DFT results

(101) surface of α-cristobalite SiO₂ with 4.9 Q³ silanols/nm², band of the symmetric C-H stretch of CH3 bonded to Si (2 modes per cell) at the reacting site after the step O-H* + SiMe3(OMe) → O-SiMe2(OMe)* + CH4, 1.6 nm² cell / DFT-PBEsol (remark: the product may have lower forms) / d_avg of the bonds involved in the stretching mode 1.103 Å